Calculated properties

PBE gives AgCoAlO3 (silver cobalt aluminum oxide) in Imm2 (remark: not the ground state) an electronic density of states near the Fermi level (within about 0.4 eV) of 0.304 states/eV per atom, a spin polarization around the Fermi energy of -90.62 % and a maximum spin magnetic moment on a single atom of 2.347 μB.
PBEsol gives a Ga_Si center (next to 1 Mo, 5 Si and 4 W) in W2MoSi6 (tungsten molybdenum silicide) in Fmmm (1 in 18) (remark: doubtful) an electronic density of states near the Fermi level (within about 0.4 eV) of 0.168 states/eV per atom.
r2SCAN predicts that a neutral V_Sr center in strontium pernitride in I4/mmm (24-atom cell) has an electronic density of states near the Fermi level (within about 0.4 eV) of 0.507 states/eV per atom.
PBE predicts that a B_C center (site 2 of 3) in Ti2Hf2C3N in R3m (8.33% B) has an electronic density of states near the Fermi level (within about 0.4 eV) of 0.194 states/eV per atom.
PBEsol gives a Ge_Al center (next to 2 Ag, 6 Al and 4 Cu) in AgCuAl2 intermetallic in P2/m (under +2.4% of biaxial strain in the (001) plane (on the ordered crystal's own axes), 25% Ge) an electronic density of states near the Fermi level (within about 0.4 eV) of 0.341 states/eV per atom.
revPBE predicts that SnWS2Te2 in Imm2 has an electronic density of states near the Fermi level (within about 0.4 eV) of 0.445 states/eV per atom.
PBE gives Mo2CuAl5 intermetallic in P4/mmm an electronic density of states near the Fermi level (within about 0.4 eV) of 0.189 states/eV per atom.
r2SCAN gives a neutral Ti-on-Ir antisite (site 2 of 2) in Ti6Ir7Al16 in Fm-3m (29-atom cell) an electronic density of states near the Fermi level (within about 0.4 eV) of 0.539 states/eV per atom.
AM05 predicts that Zr2CN in P4/mmm has an electronic density of states near the Fermi level (within about 0.4 eV) of 0.240 states/eV per atom.
PBE gives a Mo_Nb center in LuNbSe4 (lutetium niobium selenide) in P-6m2 (under -1% of biaxial strain in the (0001) plane, 1 in 4) (remark: doubtful) an electronic density of states near the Fermi level (within about 0.4 eV) of 0.726 states/eV per atom.
r2SCAN+SOC predicts that Cl substituting for O in CdZnO2 in R-3m (25% Cl) has an electronic density of states near the Fermi level (within about 0.4 eV) of 0.075 states/eV per atom.
TPSS gives SnCdSe2 in P4/mmm an electronic density of states near the Fermi level (within about 0.4 eV) of 0.174 states/eV per atom.
PBE predicts that a neutral V_Fe center in ZnFeNiO4 (zinc iron nickel oxide) in Imma (28-atom cell) has an electronic density of states near the Fermi level (within about 0.4 eV) of 0.489 states/eV per atom, a spin polarization around the Fermi energy of -70.32 %, a net μ_spin per cell of 1.994 μB and a maximum spin magnetic moment on a single atom of 1.649 μB.
LDA predicts that an Ag_Fe center in CdI2-type iron diiodide (11.1% Ag) has an electronic density of states near the Fermi level (within about 0.4 eV) of 1.121 states/eV per atom, a spin polarization around the Fermi energy of -66.42 %, a net μ_spin per cell of 32.91 μB and a maximum spin magnetic moment on a single atom of 3.450 μB.
optB88-vdW gives As substituting for Se (next to 3 Hf) in HfTaSe4 in P-3m1 (1 in 16) an electronic density of states near the Fermi level (within about 0.4 eV) of 0.380 states/eV per atom.
PBEsol predicts that a neutral V_Ge center in L12 Fe3Ge (32-atom cell) has an electronic density of states near the Fermi level (within about 0.4 eV) of 0.782 states/eV per atom, a spin polarization around the Fermi energy of -39.85 %, a net μ_spin per cell of 53.22 μB and a maximum spin magnetic moment on a single atom of 2.284 μB.